Q: What does RPBE on rescaled r²SCAN geometries give for brittle cleavage along a (111) sheet of Ir solutes occupying Rh lattice sites in cubic Rh (metallic rhodium) (Fm-3m) (4.0 Ir atoms/nm² (1 per 4 primitive surface cells), charge-neutral supercell, cleaved between atomic layers 2.19 Å apart) (remark: the same calculation in r2SCAN missed its lab check)?
A: The segregation energy per Ir atom from the bulk to the relaxed fracture surface (negative for an embrittler) is 0.13 eV and the relative shift of the relaxed separation work from the pure-crystal value is 2.2 %.